Formula  Space group  Case  Method  Remark  Result
SrPdH6  R-3m, #166  -  HSE  -  calculated band-gap energy 2.69 eV
Fr2CsAgF6  Fm-3m, #225  -  PET-MAD-S 1.6 (machine-learned potential)  -  E_form -2.32 eV per atom
Mg3Mn3Se4Te2  P3m1, #156  +3% (0001) biaxial strain, out-of-plane dimension fixed  CHGNet 0.3.0+D3(BJ) (machine-learned potential)  not the ground state  ΔE vs. the undeformed cell 12.22 meV per atom; mean in-plane stress σ∥ (positive = tensile) 2.402 GPa
SrCu2O4  Pmna, #53  -  r²SCAN  -  softest optical mode frequency at q = 0 (negative if unstable) 67.38 cm⁻¹; average lattice thermal conductivity at 300 K 9.961 W/mK; average lattice thermal conductivity of the isotopically pure crystal at 300 K 10.03 W/mK